Computed values

We ran PBEsol+D3(BJ) on tetragonal CHN (remark: doubtful) and found that its hole effective mass m_h* harmonically averaged over directions is 3.169 m₀.
When barium platinate [Cmcm, No. 63] is calculated with LDA, the electron effective mass m* is 2.22 m₀.
When Sn2NiF6 [P-3, No. 147] ((10-11)-layered antiferromagnetic order) is calculated with B3LYP (remark: doubtful: it includes the strain energy of another functional's geometry), the E − E(FM start) is 3.52 meV per Ni atom.
When ScInSe2 [R-3m, No. 166] is calculated with HSE06, the calculated min. direct gap is 1.606 eV and the hole effective mass m_h* harmonically averaged over directions is 0.206 m₀.
When anti-rutile dititanium nitride (under uniaxial strain of -3% in the [001] direction) is calculated with HSE06, the calculated electronic band gap is 0.00 eV.
We ran r2SCAN on CsCl-type AgMg and found that its density of electronic states g(E) within roughly 0.2 eV on either side of the Fermi level is 0.273 states/eV per atom and its Fermi-surface average of v_F is 13.38 10⁵ m/s.
We ran AM05 on Hf6PdGa2 [P-62m, No. 189] and found that its volume per atom is 19.2 Å3/atom.
When C11H24Cl6In2Te2 [P-1, No. 2] is calculated with rVV10, the ΔH_f is -0.36 eV per atom.
When Mo8Co [I4/mmm, No. 139] is calculated with SevenNet-0 (machine-learned potential), the min. optical phonon freq. at Γ (imag. as negative) is 80.40 cm⁻¹.
We ran SevenNet-l3i5+D3(BJ) (machine-learned potential) on Ti2SiGeO8 [I-4m2, No. 119] and found that its bulk modulus is 247 GPa.
We ran r2SCAN on AgAlClBr3 [P1, No. 1] and found that its a-axis lattice constant is 5.962 angstrom, its b lattice parameter is 6.022 angstrom, its c-axis lattice parameter is 6.766 angstrom, its ρ is 3.556 g/cc and its mean nearest-neighbor separation is 2.316 angstrom.
When Ba2OsP2 [I4/mmm, No. 139] is calculated with LDA, the magnetization M is 0.06 μ_B/atom.